Computed values

ZrO2 in Pca21, (100) surface, 10.5 Å film; LDA (remark: doubtful: it includes the strain energy of another functional's geometry); γ_surf: 1.68 J m-2 [observed: ZrO2 (monoclinic, P21/c): mean surface energy = 1.9 J/m² (surface enthalpy, derived from experimental data)]
(010)-oriented MoW5 surface in Cmmm, film 4.5 angstroms in thickness; PBE; γ_surf: 3.06 J m-2